Calculated properties

1. perovskite BaTiO<sub>3</sub> with 1 Bi_Ba and 1 Li_Ba substitutions in 8 formula units, lowest-energy configuration found, relaxed to zero stress, space group P4mm: PBEsol (remark: not checked against measurements) lowest zone-center optical phonon (40-atom cell, no LO-TO splitting) 71 cm-1, highest zone-center optical phonon (40-atom cell, no LO-TO splitting) 795 cm-1
2. perovskite SrTiO3 with 1 Na for Sr and 1 Ta for Ti in 8 formula units, one quasi-random cell, stress-free, space group Cm: PBEsol (remark: not checked against measurements) lowest zone-center optical phonon (40-atom cell, no LO-TO splitting) 31 cm-1, highest zone-center optical phonon (40-atom cell, no LO-TO splitting) 863 cm-1
3. Ruddlesden-Popper Ba4Zr3O10, (001) film at -2% biaxial strain, space group Cmce: PBEsol (remark: not checked against measurements; the Ruddlesden-Popper cell can't hold tilts that may lower it) lowest zone-center optical phonon (34-atom cell, no LO-TO splitting) 52 cm-1, highest zone-center optical phonon (34-atom cell, no LO-TO splitting) 810 cm-1
4. perovskite BaZrO<sub>3</sub> with 1 La and 1 K for Ba per 8 formula units, lowest-energy configuration found, relaxed to zero stress, space group P-4m2: PBEsol (remark: not checked against measurements) lowest zone-center optical phonon (40-atom cell, no LO-TO splitting) 40 cm-1, highest zone-center optical phonon (40-atom cell, no LO-TO splitting) 786 cm-1
5. (111)-oriented CaTiO<sub>3</sub>/CaHfO<sub>3</sub> perovskite superlattice, 2/2 cation-layer stacking, stress-free Pc structure: PBEsol (remark: not checked against measurements) lowest zone-center optical phonon (40-atom cell, no LO-TO splitting) 88 cm-1, highest zone-center optical phonon (40-atom cell, no LO-TO splitting) 811 cm-1